First-principles data

[MS2] CuAlBi in #186 (remark: doubtful: it includes the strain energy of another functional's geometry): formation energy from the elements = 0.15 eV atom⁻¹
[MS2] In4AlGaP2Sb4 in #1 (remark: doubtful: it includes the strain energy of another functional's geometry): formation energy from the elements = -0.16 eV atom⁻¹
[HSE06] SrRu2GeAs in #107: formation energy from the elements = -0.72 eV atom⁻¹
[PBEsol] CuMn2InS4 in #121: formation energy from the elements = -0.54 eV atom⁻¹
[PBEsol] SrCu2GeS3Se in P1: formation energy from the elements = -0.77 eV atom⁻¹
[PET-OMat-S (machine-learned potential)] Pt6AuAs in Fm-3m: formation energy from the elements = 0.01 eV atom⁻¹
[LDA] Na2SrPbBr6 in #146: formation energy from the elements = -1.78 eV atom⁻¹
[WC] AgCuHgGeSe4 in #82 (remark: doubtful: it includes the strain energy of another functional's geometry): formation energy from the elements = -0.20 eV atom⁻¹